Computed values

| Formula | Space group | Case | Theory | Remark | Result |
|---|---|---|---|---|---|
| hexagonal tantalum disilicide (TaSi2) | P6_222 | vacancy-assisted indium migration, on Si's site, paired with a vacancy of Si, rich limits set by the pure elements or spontaneous vacancies, ignoring other compounds | RPBE on r2SCAN geometries | the same calculation in r2SCAN missed its lab check; diffusion in real samples may be far faster | diffusion activation energy at the equilibrium vacancy concentration under Ta-rich conditions 1.82 eV; diffusion activation energy at the equilibrium vacancy concentration under Si-rich conditions 2.48 eV |
| CoSi2 | Fm-3m | Zn migration by the vacancy mechanism, on Si's site, paired with a vacancy of Si, rich limits set by the pure elements or spontaneous vacancies, ignoring other compounds | RPBE on r2SCAN geometries | the same calculation in r2SCAN missed its lab check; a structure wasn't relaxed in its final electronic state; an upper bound; diffusion in real samples may be far faster | diffusion activation energy at the equilibrium vacancy concentration under Co-rich conditions 2.56 eV; diffusion activation energy at the equilibrium vacancy concentration under Si-rich conditions 3.18 eV |
| hexagonal molybdenum phosphide (MoP) | P-6m2 | vacancy-assisted manganese migration, on P's site, paired with a vacancy of P, rich limits set by the pure elements or spontaneous vacancies, ignoring other compounds | PBEsol on r2SCAN geometries | the same calculation in r2SCAN missed its lab check; an upper bound; diffusion in real samples may be far faster | diffusion activation energy at the equilibrium vacancy concentration under Mo-rich conditions 3.48 eV; diffusion activation energy at the equilibrium vacancy concentration under P-rich conditions 5.01 eV |
| cubic trinickel silicide (Ni3Si) | Pm-3m | vacancy-assisted hafnium migration, starting from Hf on Ni's site and a vacancy of Ni, whose lowest pair has Hf moved to Si's site, rich limits set by the pure elements or spontaneous vacancies, ignoring other compounds | PBEsol on r2SCAN geometries | the same calculation in r2SCAN missed its lab check; an upper bound; diffusion in real samples may be far faster | diffusion activation energy at the equilibrium vacancy concentration under Ni-rich conditions 2.42 eV; diffusion activation energy at the equilibrium vacancy concentration under Si-rich conditions 1.71 eV |
| orthorhombic zirconium disilicide (ZrSi2) | Cmcm | vacancy-assisted aluminum migration, on Si's site, paired with a vacancy of Si, axes c < a < b, rich limits set by the pure elements or spontaneous vacancies, ignoring other compounds | PBEsol on r2SCAN geometries | the same calculation in r2SCAN missed its lab check; diffusion in real samples may be far faster | diffusion activation energy at the equilibrium vacancy concentration under Zr-rich conditions 1.29 eV; diffusion activation energy at the equilibrium vacancy concentration under Si-rich conditions 2.43 eV |
| hexagonal vanadium aluminum carbide (V2AlC) | P6_3/mmc | vacancy-assisted potassium migration, on Al's site, paired with a vacancy of Al | RPBE on r2SCAN geometries | the same calculation in r2SCAN missed its lab check; diffusion in real samples may be far faster | activation energy for diffusion including the vacancy formation energy relative to bulk aluminum 2.92 eV |
| cubic aluminum (Al) | Fm-3m | vacancy-assisted lanthanum migration, on Al's site, paired with a vacancy of Al | RPBE on r2SCAN geometries | the same calculation in r2SCAN missed its lab check on differences between solutes | activation energy for diffusion including vacancy formation, thermal equilibrium vacancies 0.57 eV; Ea for diffusion at constant cv 0.02 eV |
| orthorhombic rhodium silicide (RhSi) | Pnma | vacancy-assisted ruthenium migration, on Rh's site, paired with a vacancy of Rh, axes b < a < c, rich limits set by the pure elements or spontaneous vacancies, ignoring other compounds | RPBE on r2SCAN geometries | the same calculation in r2SCAN missed its lab check; diffusion in real samples may be far faster | diffusion activation energy at the equilibrium vacancy concentration under Rh-rich conditions 5.26 eV; diffusion activation energy at the equilibrium vacancy concentration under Si-rich conditions 3.68 eV |
| hexagonal Ta2AlC | P6_3/mmc | vacancy-assisted iridium migration, on Al's site, paired with a vacancy of Al | PBEsol on r2SCAN geometries | the same calculation in r2SCAN missed its lab check; diffusion in real samples may be far faster | activation energy for diffusion including the vacancy formation energy relative to bulk aluminum 3.89 eV |
| hexagonal titanium silicon carbide (Ti3SiC2) | P6_3/mmc | vacancy-assisted gold migration, on Si's site, paired with a vacancy of Si | RPBE on r2SCAN geometries | the same calculation in r2SCAN missed its lab check; diffusion in real samples may be far faster | activation energy for diffusion including the vacancy formation energy relative to bulk silicon 2.54 eV |
| hexagonal palladium silicide (Pd2Si) | P-62m | vacancy-assisted zirconium migration, on Pd's site, paired with a vacancy of Pd, rich limits set by the pure elements or spontaneous vacancies, ignoring other compounds | RPBE on r2SCAN geometries | the same calculation in r2SCAN missed its lab check; the whole cell distorts, so it may depend on the cell's size; diffusion in real samples may be far faster | diffusion activation energy at the equilibrium vacancy concentration under Pd-rich conditions 2.63 eV; diffusion activation energy at the equilibrium vacancy concentration under Si-rich conditions 1.64 eV |
| trigonal divanadium nitride (V2N) | P-31m | vacancy-assisted palladium migration, on V's site, paired with a vacancy of V, rich limits set by the pure elements or spontaneous vacancies, ignoring other compounds | PBEsol on r2SCAN geometries | the same calculation in r2SCAN missed its lab check; diffusion in real samples may be far faster | diffusion activation energy at the equilibrium vacancy concentration under V-rich conditions 5.37 eV; diffusion activation energy at the equilibrium vacancy concentration under N-rich conditions 3.69 eV |
| orthorhombic titanium disilicide (TiSi2) | Cmcm | vacancy-assisted zinc migration, on Si's site, paired with a vacancy of Si, axes a < c < b, rich limits set by the pure elements or spontaneous vacancies, ignoring other compounds | RPBE on r2SCAN geometries | the same calculation in r2SCAN missed its lab check; diffusion in real samples may be far faster | diffusion activation energy at the equilibrium vacancy concentration under Ti-rich conditions 0.86 eV; diffusion activation energy at the equilibrium vacancy concentration under Si-rich conditions 1.54 eV |
| cubic ruthenium monosilicide (RuSi) | Pm-3m | vacancy-assisted palladium migration, on Ru's site, paired with a vacancy of Ru, rich limits set by the pure elements or spontaneous vacancies, ignoring other compounds | PBEsol on r2SCAN geometries | the same calculation in r2SCAN missed its lab check; may not be converged with the cell's size; an upper bound; diffusion in real samples may be far faster | diffusion activation energy at the equilibrium vacancy concentration under Ru-rich conditions 5.05 eV; diffusion activation energy at the equilibrium vacancy concentration under Si-rich conditions 4.13 eV |
| cubic zirconium nitride (ZrN) | Fm-3m | vacancy-assisted cadmium migration, on Zr's site, paired with a vacancy of Zr, rich limits set by the pure elements or spontaneous vacancies, ignoring other compounds | optB86b-vdW on r2SCAN geometries | the same calculation in r2SCAN missed its lab check; diffusion in real samples may be far faster | diffusion activation energy at the equilibrium vacancy concentration under Zr-rich conditions 6.80 eV; diffusion activation energy at the equilibrium vacancy concentration under N-rich conditions 3.98 eV |
| NiSi2 | Fm-3m | Cu migration by the vacancy mechanism, on Ni's site, paired with a vacancy of Ni, rich limits set by the pure elements or spontaneous vacancies, ignoring other compounds | PBEsol on r2SCAN geometries | the same calculation in r2SCAN missed its lab check; an upper bound; diffusion in real samples may be far faster | diffusion activation energy at the equilibrium vacancy concentration under Ni-rich conditions 5.48 eV; diffusion activation energy at the equilibrium vacancy concentration under Si-rich conditions 4.13 eV |